Calculated properties

| Compound | Symmetry | Theory | Theoretical energy gap [eV] |
|---|---|---|---|
| G-phase MnAl₁₂ | - | WC | 0.00 |
| CdMg₅S₆ | P3m1 | HSE | 3.41 |
| WCo₅ | Amm2 | PBEsol+DMFT | 0.00 |
| Tl₃Bi | P6₃/mmc | HSE | 0.00 |